Relaxed structures from a DFT study of a Si vacancy near the interface of SiO2 on relaxed Si0.75Ge0.25(001)

They can include metastable forms and reference structures, such as a clean host or a free molecule. Learned potentials proposed many of the starting structures, and made any amorphous part.

A periodic cell (Ge48H8O144Si223), relaxed in HSE06:
423
Lattice="10.9898 10.9898 0 -10.9898 10.9898 0 0.0872 0.6446 30.3031" pbc="T T T"
O -0.382 5.266 0.147
H -8.244 8.33 0.083
H 2.72 8.337 0.061
O -0.359 16.249 0.164
O -0.047 0.365 0.334
O -0.077 11.329 0.346
O 5.29 9.107 0.43
O -7.454 10.932 0.403
O 3.508 10.925 0.422
O -5.683 9.109 0.462
Ge 6.599 12.177 0.536
Ge 1.716 7.31 0.573
Ge -4.367 12.179 0.556
Ge 1.736 18.298 0.593
Si 4.691 4.702 0.727
Si 4.693 15.704 0.726
Si 0.983 1.536 0.83
Si -4.412 6.261 0.771
Si -1.127 10.173 0.838
Si 9.883 10.196 0.797
Si 0.951 12.503 0.833
Si -4.423 17.253 0.769
Si -1.494 4.363 0.905
Si -1.489 15.36 0.914
Si 5.762 8.232 1.742
Si -5.211 8.224 1.766
Si -8.235 11.382 1.808
Si 2.729 11.38 1.822
Si 2.873 5.687 1.909
Si -5.387 13.885 1.948
Si 5.588 13.881 1.935
Si 2.881 16.67 1.928
Si 0.11 8.48 1.965
Si 0.11 19.484 1.951
Si -2.781 11.193 2.09
Si 8.206 11.192 2.053
Si -0.154 2.964 2.185
Si -0.16 13.949 2.191
Si -2.774 5.647 2.293
Si -2.777 16.648 2.289
Si 4.204 7.102 3.245
Si -9.439 9.819 3.248
Si 1.451 4.318 3.282
Si -6.774 7.09 3.264
Si -4.025 9.653 3.307
Si 6.954 9.657 3.28
Si 1.546 9.813 3.259
Si -6.832 12.591 3.278
Si 4.145 12.593 3.276
Si 1.448 15.298 3.289
Si -1.3 18.134 3.345
Si -1.297 7.133 3.352
Si -1.459 1.551 3.48
Si -1.45 12.541 3.504
Si -4.053 15.132 3.48
Si 6.929 15.12 3.47
Ge -5.47 11.097 4.62
Ge 5.511 11.096 4.609
Si 2.81 2.954 4.673
Ge -5.465 5.628 4.701
Ge 5.51 5.643 4.685
Ge 0.067 5.683 4.69
Si -8.13 8.442 4.661
Si 2.864 8.447 4.667
Si 8.336 8.44 4.744
Ge -10.918 11.125 4.67
Ge 0.081 11.12 4.688
Si 2.807 13.936 4.685
Ge 0.058 16.671 4.685
Si -2.632 8.436 4.759
Si -2.712 2.894 4.892
Si -2.705 13.891 4.904
Si -1.298 4.299 6.127
Si 4.144 4.285 6.106
Ge -4.006 7.01 6.103
Ge 1.479 7.079 6.089
Si -6.803 9.755 6.077
Si -1.274 9.767 6.142
Si 4.178 9.77 6.092
Ge 1.461 12.54 6.103
Ge 6.876 12.46 6.145
Ge -9.537 12.552 6.079
Si -1.297 15.293 6.145
Si 4.14 15.265 6.112
Ge -4.037 18.014 6.097
Ge 1.461 18.069 6.086
Si -1.302 20.768 6.12
Ge -4.101 12.463 6.155
Si -5.428 8.398 7.444
Si -8.16 11.116 7.437
Si 0.063 2.933 7.465
Si -2.624 5.653 7.52
Si 2.818 5.659 7.482
Si 0.092 8.418 7.521
Si 5.548 8.42 7.461
Si -2.652 11.115 7.496
Si 2.841 11.127 7.491
Si 8.321 11.123 7.496
Si -5.479 13.905 7.483
Si 0.069 13.912 7.481
Si 5.509 13.895 7.488
Si -2.674 16.636 7.505
Si 2.807 16.644 7.473
Si 0.038 19.405 7.495
Si -1.309 1.556 8.801
Si -4.039 4.263 8.799
Si 1.452 4.269 8.813
Si -6.809 7.037 8.799
Si 4.185 7.046 8.821
Si -4.018 9.716 8.801
Si -9.52 9.751 8.811
Si 6.935 9.759 8.826
Si -6.83 12.5 8.798
Si -1.301 12.53 8.821
Si -4.05 15.245 8.836
Si 1.449 15.262 8.822
Si -1.257 7.035 8.888
Si 1.503 9.745 8.883
Si 4.162 12.528 8.862
Si -1.36 18.046 8.857
Ge -5.436 11.085 10.148
Si -8.19 13.864 10.132
Si -2.642 2.943 10.153
Si -2.656 8.407 10.203
Ge 0.085 11.143 10.218
Ge 5.571 11.138 10.241
Si -2.664 13.877 10.182
Si 2.82 13.925 10.201
Ge -5.46 16.636 10.216
Ge 0.015 16.604 10.185
Ge 5.548 16.628 10.181
Si -2.74 19.415 10.226
Si 2.822 19.362 10.187
Ge 0.079 22.134 10.168
Ge 0.147 5.634 10.284
Si 2.897 8.387 10.274
Si -6.831 15.154 11.508
Si -1.321 20.764 11.525
Si -1.322 4.263 11.589
Ge -4.048 7.047 11.598
Si -6.817 9.731 11.556
Si -1.277 9.724 11.585
Ge -4 12.448 11.555
Ge -9.528 12.556 11.609
Ge 1.465 12.582 11.636
Ge 7.005 12.595 11.587
Si -1.357 15.236 11.593
Si 4.178 15.253 11.59
Ge 1.446 17.958 11.592
Ge 6.858 7.089 11.688
Si 4.225 9.751 11.684
Ge 1.643 6.954 11.763
Si -5.445 13.836 12.833
Si -2.664 5.645 12.946
Si 0.087 8.347 12.942
Si -8.139 11.108 12.925
Si 8.474 11.254 12.903
Si -2.738 16.61 12.924
Si -0.017 19.349 12.864
Si 0.055 2.96 12.979
Si -5.495 8.386 12.972
Si -2.633 11.076 12.967
Si 2.879 11.171 12.964
Si 0.021 13.935 13.008
Si 5.603 13.974 12.962
Si 2.787 16.523 13.007
Si 2.984 5.357 13.141
Si 5.615 8.548 13.213
Si 1.372 20.717 14.133
Si 1.392 9.819 14.185
Si 7.19 9.905 14.239
Si -4.283 15.356 14.179
Si -1.332 17.936 14.245
Si -1.262 1.626 14.34
Si -1.287 6.974 14.298
Si -4.035 9.703 14.284
Si -6.762 12.52 14.258
Si 4.33 12.525 14.284
Si -1.415 12.607 14.307
Si 4.067 17.999 14.297
Si 1.412 4.201 14.423
Si 6.915 15.391 14.35
Si 1.45 15.149 14.458
Ge 4.666 5.526 14.971
Ge 4.813 7.883 15.501
Si -2.879 14.029 15.539
Si -2.577 3.12 15.624
Si -2.68 8.321 15.629
Ge -0.015 11.158 15.626
Si -2.549 19.437 15.572
Si 2.631 19.361 15.565
Ge 0.086 22.086 15.622
Ge -5.343 11.135 15.652
Ge 5.904 11.295 15.655
Si 2.859 13.606 15.735
Si -8.279 13.663 15.689
Ge 0.197 5.83 15.82
Ge 0.049 16.673 15.766
Ge 5.439 16.743 15.767
Si 2.663 9.11 16.017
H 5.052 10.443 16.605
Ge -7.26 10.095 16.712
Si -0.957 9.354 16.833
Si 2.076 11.434 16.768
Si -9.001 11.732 16.847
Si -6.973 15.174 16.863
Si -0.848 20.33 16.881
Si 0.911 7.881 17.049
Si -3.959 12.592 16.99
Si 7.258 12.713 17.022
Si 4.157 15.138 17.024
Ge -1.468 15.222 17.032
Si 0.855 18.639 16.959
Si -4.131 7.195 17.109
Si 6.781 7.759 17.053
Ge -1.126 4.245 17.184
H -0.155 3.145 17.63
H -0.598 14.148 17.694
O -3.749 17.39 17.877
O 3.156 5.028 18.023
O -2.746 12.03 17.964
O 8.463 12.083 17.966
O -3.466 6.088 18.085
O -4.698 8.357 18.133
Si -5.64 13.693 18.143
O 3.155 15.98 18.063
O 6.517 8.862 18.225
H -7.066 9.696 18.162
Si 5.513 13.638 18.243
O -1.364 9.823 18.365
O 2.108 11.383 18.429
O -1.314 20.796 18.403
O -9.194 11.696 18.509
O 4.449 12.449 18.622
O -6.732 12.55 18.592
O 1.082 18.455 18.597
O 1.042 7.681 18.697
Si -2.535 16.598 18.654
Si -2.264 5.433 18.937
Si -2.256 10.964 19.073
Si 8.925 11.054 19.117
O 2.198 13.816 19.161
O 0.751 15.964 19.24
O -1.346 17.579 19.215
Si 2.317 4.574 19.333
O 0.823 5.159 19.267
Si 2.991 12.421 19.309
Si 2.262 15.405 19.29
Si -8.132 12.534 19.402
O 2.198 2.999 19.451
O -1.282 6.612 19.487
Si -4.581 9.012 19.608
O -5.192 14.346 19.553
Si 0.237 17.469 19.567
Si 0.32 6.637 19.694
O -3.604 10.29 19.659
O 6.046 14.16 19.674
Si 6.541 9.353 19.751
O 7.575 10.579 19.883
O -3.127 15.865 19.98
O -6.05 9.486 20.122
O -2.954 4.746 20.239
O 5.041 9.784 20.213
O -1.371 11.685 20.234
O 9.901 11.76 20.21
Si -4.511 15.329 20.613
O 2.965 5.074 20.709
O -4.033 7.938 20.701
Si 6.582 15.224 20.734
O 2.921 15.793 20.709
O 3.788 7.549 20.818
O 7.021 8.183 20.779
O 5.471 16.396 20.834
O -7.829 12.038 20.898
O 3.174 12.131 20.879
O -5.493 16.573 20.869
O 3.652 18.306 20.854
O 0.577 17.746 21.116
O 0.722 6.889 21.231
Si -6.864 8.782 21.339
Si 3.998 16.804 21.34
Si 4.044 6.052 21.352
Si 4.213 9 21.374
Si -0.727 11.364 21.69
Si 10.342 11.361 21.718
O -8.133 9.642 21.818
O 2.878 9.761 21.833
O 0.866 11.571 21.825
O -0.989 20.786 21.894
O -0.998 9.805 21.974
O -10.067 11.523 22.032
O -4.284 14.498 21.976
Si -8.493 11.2 22.106
Si 2.44 11.306 22.053
O 6.743 14.459 22.132
Si -4.287 7.986 22.304
Si 6.749 8.157 22.382
O -5.78 8.582 22.546
O 5.263 8.781 22.612
Si 0.325 17.581 22.696
Si 0.352 6.648 22.778
O -1.453 12.25 22.817
O 9.5 12.206 22.8
O -4.113 6.513 22.917
O 3.905 16.736 22.948
O -4.1 17.648 22.934
O 3.912 5.984 22.953
O -3.225 8.949 23.024
O -0.956 18.481 23.043
O -0.969 7.497 23.089
O -0.131 5.152 23.163
Si -1.624 8.944 23.17
O 7.841 9.045 23.158
O -0.178 16.113 23.154
Si -1.54 19.957 23.152
O 2.932 11.697 23.538
Si -4.655 14.151 23.51
O -7.903 11.563 23.561
Si 6.34 14.088 23.642
O 1.664 17.934 23.55
O 1.63 7.018 23.705
O -5.96 13.231 23.665
O 5 13.216 23.731
O -3.471 13.28 24.134
Si 3.017 6.37 24.242
Si 9.063 12.835 24.219
Si -1.931 12.879 24.22
O 7.501 13.169 24.246
Si 3.015 17.286 24.187
O -4.862 15.542 24.317
Si -3.974 5.867 24.393
Si -3.997 16.91 24.366
O -1.081 3.174 24.474
Si -0.986 4.766 24.487
O 6.173 15.477 24.462
Si -1.01 15.774 24.502
O -2.429 5.478 24.594
O -1.282 9.467 24.625
Si -6.985 12.401 24.595
Si 3.912 12.416 24.607
O -1.067 14.178 24.555
O -2.466 16.468 24.582
O -1.027 20.485 24.555
O 2.773 5.036 25.103
O 3.847 18.368 25.063
O 3.815 7.421 25.17
O 2.708 16.043 25.153
O -7.907 13.459 25.386
O 3.025 13.476 25.425
O -4.551 6.952 25.453
O 6.412 6.952 25.479
O 9.311 11.843 25.457
O -1.776 11.867 25.458
O 4.606 11.438 25.708
O -6.267 11.481 25.733
O -0.181 5.21 25.807
Si -1.063 10.48 25.82
O -0.206 16.269 25.804
Si -0.925 21.464 25.794
O 0.534 10.668 25.989
O 0.654 21.708 26.005
Si 3.166 3.882 26.146
Si -5.924 7.525 26.132
Si 5.064 7.536 26.199
Si 3.126 14.885 26.182
O -5.815 9.067 26.605
O 5.158 9.079 26.675
O -6.387 15.098 26.85
O 4.572 15.096 26.867
Si -6.484 10.488 27.013
Si 4.421 10.483 27.018
O -1.567 20.791 27.118
O -1.686 9.859 27.178
O -8.072 10.313 27.244
O 2.829 10.29 27.227
O 2.16 3.88 27.384
Si -0.424 5.141 27.391
Si -9.554 10.884 27.403
Si 1.346 10.873 27.371
O 2.134 14.877 27.429
Si -0.434 16.164 27.389
O 4.839 6.63 27.519
O 4.819 17.624 27.46
O 1.271 12.43 27.725
O -1.917 5.656 27.75
O -9.635 12.428 27.796
O -1.921 16.687 27.757
O -0.268 3.623 27.974
O -0.305 14.634 27.951
Si -5.862 16.099 28.003
Si 5.114 16.119 27.99
O 0.666 6.15 28.055
O -4.293 15.738 28.135
O 6.682 15.754 28.123
O 0.67 17.148 28.064
Si 1.134 13.936 28.243
Si 1.189 2.958 28.257
O -5.912 11.043 28.446
O 4.983 11.078 28.438
O 0.574 10.028 28.512
O 0.651 20.995 28.511
Si -0.976 9.538 28.589
Si -0.907 20.523 28.566
Si -3.058 5.45 28.867
Si -3.054 16.449 28.874
O -0.91 7.987 28.973
O -0.88 18.987 29.012
Si 0.298 6.981 29.398
Si 0.322 17.967 29.419
O -6.553 15.928 29.458
O 4.429 15.977 29.451
O -3.617 6.825 29.557
H -3.547 13.366 29.641
H 7.401 13.368 29.612
O -3.624 17.819 29.559
O 9.274 10.345 29.697
O 1.569 3.021 29.82
O -1.768 10.302 29.764
O 1.518 13.963 29.804
O -2.453 4.487 30.041
O -2.439 15.488 30.041
Si -5.903 11.194 30.087
Si 5.047 11.2 30.079

A periodic cell (Ge48H8O144Si223, charge -1, net moment 1 μB), relaxed in HSE06:
423
Lattice="10.9898 10.9898 0 -10.9898 10.9898 0 0.0872 0.6446 30.3031" pbc="T T T"
O -0.384 5.269 0.136
H -8.238 8.332 0.056
H 2.714 8.337 0.052
O -0.364 16.271 0.163
O -0.046 0.366 0.318
O 5.306 9.102 0.409
O -7.444 10.94 0.384
O 3.513 10.912 0.431
O -0.091 11.308 0.352
O -5.68 9.109 0.45
Ge 6.601 12.181 0.528
Ge 1.712 7.307 0.562
Ge -4.355 12.178 0.557
Ge 1.742 18.301 0.569
Si -6.292 15.681 0.729
Si 4.7 15.707 0.711
Si 0.984 1.534 0.827
Si -4.403 6.258 0.751
Si 9.888 10.192 0.779
Si 0.95 12.481 0.812
Si -4.414 17.244 0.758
Si -1.488 4.361 0.901
Si -1.13 10.155 0.869
Si -1.477 15.361 0.912
Si -5.197 8.221 1.747
Si 5.77 8.229 1.726
Si -8.227 11.382 1.792
Si 2.729 11.378 1.823
Si 2.874 5.686 1.898
Si 5.59 13.886 1.925
Si 2.89 16.678 1.908
Si 0.12 19.484 1.933
Si 0.118 8.47 1.976
Si 8.212 11.193 2.035
Si -5.377 13.881 1.952
Si -2.78 11.194 2.102
Si -0.15 2.965 2.18
Si -0.138 13.948 2.168
Si -2.771 5.649 2.279
Si -2.771 16.646 2.283
Si -6.758 7.093 3.241
Si 4.208 7.105 3.23
Si -9.428 9.82 3.231
Si 1.452 4.32 3.276
Si -4.029 9.647 3.301
Si 6.959 9.661 3.264
Si 1.551 9.813 3.26
Si -6.83 12.586 3.271
Si 4.147 12.6 3.266
Si 1.464 15.304 3.27
Si -1.29 18.137 3.33
Si -1.299 7.128 3.352
Si -1.458 1.553 3.469
Si -1.436 12.549 3.49
Si -4.044 15.133 3.478
Si 6.931 15.127 3.457
Si -8.105 8.447 4.637
Ge -5.47 11.091 4.612
Ge 5.518 11.105 4.595
Si 2.812 2.954 4.662
Ge -5.462 5.633 4.689
Ge 5.515 5.648 4.671
Ge 0.065 5.681 4.687
Si 8.348 8.45 4.725
Si 2.872 8.451 4.659
Ge -10.909 11.132 4.651
Ge 0.084 11.125 4.681
Si 2.817 13.95 4.676
Ge 0.076 16.676 4.666
Si -2.639 8.433 4.755
Si -2.71 2.904 4.877
Si -2.689 13.892 4.894
Ge 1.449 1.569 6.071
Si -1.306 4.306 6.126
Si 4.146 4.288 6.086
Ge -4.02 7.015 6.103
Ge 1.475 7.086 6.075
Si -6.803 9.761 6.079
Si -1.282 9.773 6.126
Si 4.183 9.783 6.077
Ge -4.091 12.458 6.133
Ge 6.88 12.476 6.132
Ge 1.466 12.555 6.086
Si -1.276 15.296 6.124
Si 4.155 15.272 6.11
Ge -4.026 18.023 6.073
Ge 1.5 18.07 6.054
Si -1.288 20.778 6.101
Si 5.561 8.434 7.433
Si -8.161 11.13 7.434
Si -5.469 13.903 7.449
Si 0.093 19.421 7.444
Si 0.057 2.94 7.46
Si -2.646 5.655 7.518
Si 2.816 5.663 7.457
Si -5.43 8.41 7.456
Si 0.076 8.424 7.5
Si -2.65 11.119 7.491
Si 2.841 11.145 7.471
Si 8.335 11.145 7.471
Si 0.082 13.922 7.475
Si 5.515 13.898 7.495
Si -2.651 16.645 7.468
Si 2.827 16.651 7.47
Si -1.311 1.567 8.808
Si -4.041 4.26 8.824
Si 1.439 4.29 8.794
Si -6.812 7.053 8.818
Si 4.19 7.056 8.777
Si -4.024 9.739 8.812
Si -9.518 9.773 8.817
Si 1.483 9.769 8.841
Si 6.956 9.777 8.787
Si -6.831 12.524 8.782
Si -1.293 12.536 8.807
Si -4.029 15.239 8.78
Si 1.481 15.257 8.817
Si -1.278 18.046 8.772
Si -1.294 7.057 8.867
Si 4.164 12.526 8.864
Si -8.184 13.904 10.11
Ge -5.425 16.641 10.133
Si -2.614 19.451 10.089
Si -2.649 2.929 10.188
Ge 0.093 5.647 10.24
Si -2.666 8.431 10.22
Si 2.865 8.4 10.195
Ge -5.442 11.124 10.15
Ge 5.57 11.117 10.229
Ge -10.901 11.176 10.188
Ge 0.082 11.151 10.216
Si -2.651 13.893 10.157
Si 2.823 13.91 10.225
Ge 0.058 16.618 10.156
Ge 5.539 16.633 10.2
Si 2.82 19.394 10.207
Ge -4.018 12.512 11.549
Si -6.838 15.23 11.463
Si -1.291 15.223 11.546
Ge -3.944 18.064 11.451
Si -1.312 20.776 11.528
Si -1.324 4.277 11.605
Ge -4.065 7.068 11.611
Si 4.222 9.685 11.63
Si -6.825 9.784 11.573
Si -1.296 9.768 11.606
Ge -9.517 12.613 11.609
Ge 6.984 12.561 11.61
Si 4.169 15.256 11.616
Ge 1.441 17.981 11.605
Ge 1.553 7.017 11.658
Ge 1.482 12.538 11.668
Si -5.446 13.941 12.813
Si -2.651 16.623 12.827
Si 5.69 8.333 12.938
Si -8.127 11.192 12.948
Si 8.403 11.171 12.948
Si -0.014 19.378 12.893
Si 0.088 3.014 13.014
Si 2.961 5.552 12.999
Si -2.683 5.657 12.954
Si -5.512 8.422 12.981
Si 0.073 8.39 12.956
Si -2.665 11.138 12.971
Si 2.895 11.09 12.987
Si 0.024 13.921 13.016
Si 5.58 13.949 12.982
Si 2.774 16.545 13.027
Si -4.31 15.549 14.08
Si 1.377 20.782 14.135
Ge 4.904 6.408 14.204
Si 7.077 9.73 14.239
Si -1.317 7.009 14.296
Si -4.06 9.751 14.287
Si 1.423 9.772 14.276
Si 4.302 12.488 14.304
Si -6.739 12.642 14.264
Si 9.705 12.616 14.32
Si -1.487 12.681 14.335
Si 6.896 15.383 14.349
Si -1.347 17.946 14.256
Si 4.043 18.044 14.315
Si 1.491 4.346 14.417
Si 1.443 15.149 14.469
Si -2.612 3.094 15.629
Si -2.727 8.349 15.63
Ge -5.351 11.215 15.643
Ge -0.066 11.172 15.614
Ge 5.837 11.173 15.643
Si -2.957 14.171 15.551
Si -2.681 19.311 15.645
Si 2.628 19.444 15.59
Ge 0.085 22.138 15.633
Si -8.102 13.942 15.722
Ge 0.171 5.883 15.824
Si 2.811 13.569 15.752
Ge 0.043 16.681 15.777
Ge 5.403 16.733 15.754
Si 2.658 9.057 16.178
Ge 4.416 6.934 16.514
H 4.963 10.324 16.58
Ge -7.297 10.242 16.708
Si 1.995 11.393 16.806
Si -8.986 11.957 16.805
Si -1.034 9.39 16.856
Si 0.841 18.671 16.942
Si -0.91 20.328 16.85
Si 7.217 12.626 16.981
Si -4.054 12.709 17.004
Si 4.144 15.103 17.012
Si -4.184 7.196 17.09
Si 0.815 7.918 17.105
Ge -1.445 15.22 17.09
Ge -1.158 4.271 17.167
Si 4.007 4.551 17.17
Si 6.688 7.497 17.228
H -0.551 14.083 17.599
H -0.178 3.196 17.657
O 8.432 12.048 17.949
O -2.873 12.144 18.035
O -3.535 6.087 18.079
O -4.764 8.364 18.104
O 3.196 15.947 18.102
O -3.661 17.269 18.118
H -7.096 9.907 18.178
Si 5.487 13.578 18.212
Si -5.667 13.874 18.232
O 2.851 4.787 18.347
O 6.557 8.77 18.263
O -1.46 9.927 18.359
O -1.321 20.781 18.395
O 2.025 11.375 18.474
O -9.256 11.9 18.453
O 4.395 12.42 18.614
O 1.102 18.501 18.581
O 0.967 7.599 18.735
O -6.891 12.88 18.69
Si -2.418 16.527 18.845
Si -2.314 5.452 18.919
Si -2.365 11.035 19.096
Si 8.909 11.032 19.104
O 2.156 13.8 19.172
Si 2.944 12.402 19.316
Si 2.279 15.381 19.312
O 0.797 16.002 19.257
O -1.276 17.587 19.337
O -1.401 6.673 19.503
Si -8.248 12.602 19.507
O 0.611 5.121 19.628
Si -4.642 8.999 19.587
O 6.047 14.1 19.637
O -4.909 14.201 19.633
Si 0.318 17.514 19.593
Si 2.079 4.476 19.707
O -3.697 10.3 19.659
Si 0.188 6.675 19.795
Si 6.549 9.31 19.767
O 7.569 10.552 19.885
O 1.946 2.917 20.003
O -6.113 9.434 20.13
O -2.974 4.71 20.21
O 5.042 9.742 20.218
O 9.896 11.754 20.184
O -2.999 15.854 20.211
O -1.474 11.693 20.301
O -4.071 7.899 20.647
Si 6.577 15.158 20.706
Si -4.413 15.26 20.719
O 7.026 8.169 20.832
O -7.818 11.823 20.846
O 2.925 15.715 20.753
O 5.463 16.322 20.84
O 3.643 18.232 20.845
O 3.853 7.49 20.883
O 3.149 12.116 20.887
O -5.545 16.401 20.859
O 2.832 5.098 20.984
O 0.704 17.809 21.129
O 0.555 7.109 21.303
Si 4.069 5.993 21.442
Si -6.89 8.705 21.352
Si 4.222 8.974 21.394
Si 3.999 16.741 21.356
Si -0.768 11.342 21.721
Si 10.333 11.346 21.688
O 2.87 9.73 21.821
O 0.836 11.532 21.816
O -8.153 9.53 21.909
O -1.065 20.786 21.855
O -1.023 9.778 22.007
Si 2.414 11.273 22.044
O -10.072 11.442 22.027
Si -8.499 11.105 22.113
O 6.755 14.385 22.103
O -4.21 14.479 22.112
Si -4.296 7.904 22.251
Si 6.736 8.149 22.426
O -5.785 8.49 22.535
O 5.267 8.815 22.65
Si 0.394 17.633 22.694
O 9.518 12.207 22.777
O -4.102 6.434 22.868
Si 0.368 6.748 22.857
O -1.448 12.199 22.904
O -3.236 8.85 22.975
O 3.915 16.712 22.968
O -4.163 17.623 22.951
O -0.899 18.514 23.029
O 4.064 5.986 23.054
O -0.114 16.166 23.141
Si -1.536 19.964 23.147
O -0.142 5.24 23.15
Si -1.664 8.983 23.24
O 7.846 8.992 23.229
O -0.847 7.628 23.426
O -7.895 11.555 23.544
O 2.912 11.667 23.532
Si 6.359 14.036 23.619
Si -4.614 14.115 23.626
O 1.708 17.981 23.583
O 1.732 7.011 23.682
O 5.039 13.131 23.711
O -5.966 13.258 23.723
Si 9.108 12.85 24.194
Si 3.041 17.294 24.203
Si 3.082 6.356 24.28
Si -1.91 12.894 24.28
O -3.487 13.164 24.253
O 7.542 13.163 24.251
O -1.033 3.194 24.399
Si -3.979 5.822 24.359
O -1.131 14.267 24.446
O 6.167 15.43 24.429
O -4.757 15.51 24.442
Si -3.974 16.926 24.397
Si -0.975 4.786 24.463
Si -0.988 15.848 24.466
O -0.982 20.538 24.516
O -2.437 5.447 24.59
O -1.58 9.708 24.643
Si -6.998 12.385 24.602
Si 3.913 12.382 24.584
O -2.409 16.603 24.567
O 2.793 5.013 25.113
O 3.873 18.375 25.075
O 3.824 7.413 25.246
O 2.715 16.061 25.176
O -4.541 6.921 25.413
O -7.926 13.427 25.412
O 3.056 13.488 25.371
O 6.433 6.968 25.51
O 9.392 11.888 25.45
O -1.592 12.051 25.616
O 4.572 11.407 25.71
O -6.272 11.455 25.727
O -0.175 5.205 25.795
O -0.18 16.261 25.794
Si -0.873 21.49 25.774
Si -1.089 10.552 25.879
O 0.528 10.509 25.989
O 0.709 21.702 26.003
Si -5.887 7.516 26.126
Si 3.174 3.857 26.157
Si 5.09 7.531 26.248
Si 3.141 14.875 26.166
O -5.769 9.056 26.609
O 5.181 9.073 26.725
O -6.378 15.072 26.86
O 4.583 15.087 26.86
Si -6.457 10.47 27.015
Si 4.415 10.469 27.034
O -1.533 20.812 27.089
O -1.717 9.924 27.229
O 2.827 10.241 27.252
O -8.041 10.281 27.27
O 2.17 3.879 27.396
Si -0.416 5.123 27.378
Si 1.338 10.81 27.36
Si -9.517 10.872 27.411
O 2.145 14.823 27.406
Si -0.422 16.139 27.375
O 4.864 17.615 27.456
O 4.876 6.607 27.556
O 1.239 12.386 27.631
O -1.91 5.631 27.739
O -1.91 16.661 27.745
O -9.596 12.417 27.808
O -0.301 14.603 27.92
O -0.259 3.6 27.952
O 0.669 6.132 28.048
Si -5.844 16.065 28.016
Si 5.13 16.105 27.984
O -4.277 15.7 28.144
O 6.693 15.722 28.125
O 0.684 17.11 28.066
Si 1.129 13.881 28.195
Si 1.199 2.947 28.258
O -5.882 11.045 28.438
O 4.971 11.099 28.438
O 0.563 10.028 28.544
Si -0.89 20.522 28.541
O 0.669 20.991 28.51
Si -0.989 9.538 28.614
Si -3.047 5.429 28.86
O -0.914 7.973 28.936
Si -3.038 16.425 28.869
O -0.866 18.979 28.959
Si 0.295 6.976 29.382
O 4.433 15.971 29.438
Si 0.328 17.962 29.399
O -3.605 6.809 29.538
O -6.541 15.889 29.466
O -3.61 17.798 29.549
H -3.532 13.361 29.643
H 7.392 13.365 29.594
O 9.286 10.334 29.677
O 1.565 3.028 29.821
O -1.782 10.259 29.812
O 1.52 13.885 29.754
O -2.441 4.472 30.037
O -2.415 15.472 30.038
Si -5.889 11.198 30.08
Si 5.05 11.202 30.08
